Simulation summary

According to PBEsol on HSE06 geometries, Hg_Ge in argutite (GeO₂) (charge -1, spin 1/2, about D2h symmetry, nucleus: Ge with 6 O at 1.78 to 1.93 Å, 3.5 Å from the atom with the most spin, mean of 4 alike) (remark: the isotropic part lacks core polarization) has an isotropic ⁷³Ge hyperfine coupling a of 1.39 MHz and an axial ⁷³Ge hyperfine coupling b (A∥ = a + 2b) of -0.04 MHz.